Computed values

Sc4CuC2Sb (space group P-6m2), neutral Sb on the Cu site, cell size N_atoms = 32 by GGA-PBEsol -> density of states within about 0.4 eV of the Fermi level 0.439 states/eV per atom
Hf2PdSb3 (space group P-4m2), Au at the Pd position, 1 of 4 replaced by GGA-PBEsol -> substitution energy 0.31 eV